Simulation summary

Compound	Space group	System	Method	Result
sodium silver gallium sulfide NaAgGa2S4	#82	neutral Ag on the Ga site (site 1 of 2), 32 atoms per supercell	PBEsol+D3	total spin magnetic moment of the cell 1.907 Bohr magnetons; largest local spin magnetic moment μ_spin 0.258 Bohr magnetons
Mo2GaC MAX phase	-	Cd-on-Ga substitution, substituted fraction x = 1/8	MS0	near-Fermi-level density of states (DOS, window half-width ≈ 0.4 eV) 0.547 states/eV per atom
ordered MoSe0.5Te1.5	#10	two-dimensional (2D) nanosheet, 4L	rVV10	hole effective mass (harmonic mean over directions) 1.719 m_e
Pt7Sn3 intermetallic	#12	-	PBEsol	near-Fermi-level density of states (DOS, window half-width ≈ 0.2 eV) 0.255 states/eV per atom
barium cadmium oxide BaCdO2	#62	(001) facet, film thickness 6.0 Å	optB88-vdW	VBM depth below vacuum 5.1 eV
Y6MnSn2	P-62m	(10-10) surface, 20.9 Å film	HISS	total magnetic moment per atom 0.0 μB/atom
PtAu15	P-6m2	neutral Au vacancy (site 4 of 5), 32-atom cell, Au-rich	PBEsol	defect formation energy 0.6 eV
Ag6BiSbS4Se4	P1	-	PET-MAD-S 1.6 (machine-learned potential)	ΔE_f -0.1 eV/atom